First-principles data

stannite-type Cu2HgSnTe4, biaxial ε_∥ = -1.5%, (100) plane | DFT (PBEsol) | V/N 29.2 Å3/atom
AuAg (space group No. 129) | PET-MAD-S 1.6 (machine-learned potential) | V/N 17.8 Å3/atom